Simulation summary

| Compound | Space group | Case | Functional | Remark | Result |
|---|---|---|---|---|---|
| tetragonal Ca₂Ir₃AuGe₄ | P4̄m2 | Xeᵢ (q = 0) center, vs. pure elements, 30 atoms/cell | SCAN+rVV10 | doubtful: it includes the strain energy of another functional's geometry | formation enthalpy 6.7 eV |
| Cs2Zn3Cd5P2As4 | Fmm2 | - | N12 | - | volume per atom 25 Å³/atom |
| rhombohedral Pb₄GeTe₅ | R3̄m | (112̄0) face, thickness t = 8.9 Å | DFT (PBEsol) | - | specific surface energy 0.3 J m⁻² |
| tetragonal Ta₂VW₃ | P4/mmm | - | DFT (PBEsol) | - | B_0 261 GPa |